PBEsol gives the (11-20) surface of Mn4ZnGaC2 (P-6m2) (7.1 Å film) a magnetization M of 0.99 μB/atom.
HLE17 gives the (010) surface of SrVO3 (P21/m) (5.9 Å film) a maximum atom-resolved spin moment of 1.103 Bohr magnetons.
DSH gives V_Al× (site 1 of 3) in ordered Ga0.625Al0.375P (Pm) (32 atoms/cell) a calculated largest energy gap near the Fermi level of 1.127 eV.
vdW-DF-cx predicts that S_Au× in V4AuC2S (P-6m2) (32 atoms/cell) has an electronic density of states near the Fermi level (within about 0.4 eV) of 0.652 states/eV per atom.
PBEsol predicts that rock-salt muriate of potash has a mean high-frequency relative permittivity of 2.386, a n∞ (orientational average) of 1.545 and a birefringence (ne − no) of 0.000. Experimentally, it has an electronic permittivity of 2.17 and a refractive index of 1.49 (at 1064 nm).
r2SCAN gives Ce_La in CaLa2CoBi (P2/m) (site fraction 1/12) an a-axis length of 5.141 Å, a b of 5.066 Å, a c-axis lattice parameter of 5.612 Å, an average of the 2 shortest interatomic distances from the doping site of 2.136 Å and a volumetric strain based on volume per atom of 0.214 %.
HISS gives a gallium orthovanadate(001) slab (C2/m) (12.4-Å-thick slab) an electron affinity of 4.22 eV.
rev-vdW-DF2 gives Ge_Nb× in NbPtGe (P-6m2) (36 atoms/cell) an electronic density of states near the Fermi level (within about 0.4 eV) of 0.617 states/eV per atom.
r2SCAN predicts that the (001) surface of Ti3Rh (Cmcm) (13.1 Å film) has an electron work function of 4.23 eV.
r2SCAN predicts that a Mg3La2Pd2(100) slab (C2/m) (14.4-Å-thick slab) has an average distance from each atom to its closest neighbor of 2.797 Å, a geometric slab thickness excluding atomic radii of 12.58 Å and a smallest interatomic separation of 2.657 Å.
rVV10 predicts that PtCl2Br2 (P-1) has an a-axis length of 3.776 Å, a b of 5.633 Å and a c-axis lattice parameter of 5.816 Å.
r2SCAN predicts that V_Ti× in NaTi2O4 (Fd-3m) (28 atoms/cell) has a mean outward NN displacement Δr around the defect of 0.260 Å and a maximum host-atom displacement of 0.411 Å.
GAM predicts that Cu2InSn (Pmc2_1) (remark: doubtful: it relaxed to a cell whose proportions differ from the given one's by over 8%) has an electronic density of states near the Fermi level (within about 0.4 eV) of 0.354 states/eV per atom.
r2SCAN gives Cd2HgTe3 (Cmc21) a density ρ of 6.320 g/cc, an average distance from each atom to its closest neighbor of 2.840 Å, an a-axis length of 13.90 Å, a b of 8.027 Å, a c-axis lattice parameter of 7.610 Å and a Hg–neighbour distance averaged over the 4 closest atoms of 2.849 Å.
LAK predicts that a potassium fluoride(110) slab (Pm-3m) (9.0-Å-thick slab) has an electron affinity of 0.40 eV.
PBEsol+DMFT predicts that Mo_Fe (site 2 of 3) in Fe4Co3NiB4 (Amm2) (site fraction 1/12) has a largest long-lived d-shell local moment in the paramagnetic state of 1.034 Bohr magnetons and a largest instantaneous d-electron local moment of 1.985 Bohr magnetons.